First-principles data

PBEsol+D3 gives the (11-20) surface of Cd2ZnSe3 in P3m1 (6.3 Å film) an EA of 4.14 eV.
HISS+SOC predicts that the (10-10) facet of hexagonal As2Ba3BiNa3 in P-62m (14.2 Å film) has an EA of 1.53 eV.
r²SCAN+D3(BJ)+SOC gives the (001) surface of SnGe2 in I41/amd (9.0 Å film, hydrogen-capped) an EA of 3.99 eV.
LDA predicts that the (010) facet of orthorhombic SSe2Y2 in Immm (5.6 Å film) has an EA of 4.30 eV.
r²SCAN+rVV10 gives the (010) facet of monoclinic Cu2SSe3SiZn in Cm (3.8 Å film) an EA of 3.58 eV.
SCAN gives the (101) surface of Cs2GeCl4Br2 in I4/mmm (11.9 Å film) an EA of 4.43 eV.
PBEsol gives the (001) facet of triclinic NaO4S in P-1 (11.5 Å film) an EA of 3.33 eV.
r²SCAN+D3(BJ) gives the (100) facet of tetragonal AsFrNa2S4 in I-42m (10.8 Å film) an EA of 3.27 eV.
r²SCAN+D3(BJ) gives an ultrathin sheet of monoclinic Mo2SSe2Te in Cm (4 layers) (remark: doubtful) an EA of 4.17 eV.
vdW-DF2 gives the (001) surface of Sr2NF in Fd-3m (7.9 Å film) an EA of 2.51 eV.
HISS gives the (11-20) facet of rhombohedral AgCaF3 in R3c (5.9 Å film) an EA of 2.33 eV.
PBEsol predicts that the (100) surface of SrAgTeF in P4/nmm (4.3 Å film) has an EA of 3.06 eV.
HSE06 gives the (11-20) facet of rhombohedral potassium hexafluorophosphate (KPF6) in R-3 (3.7 Å film) an EA of 1.28 eV.
AM05 predicts that the (11-20) surface of CaHfO3 in R-3 (5.5 Å film) has an EA of 1.62 eV.
HSE06 gives a substitutional S impurity at the Te site in a sheet of Se4Te2Zr3 (25% S) an EA of 4.92 eV.
HISS predicts that the (11-20) facet of rhombohedral AlAs3Ga4N2 in R3m (3.7 Å film) has an EA of 3.24 eV.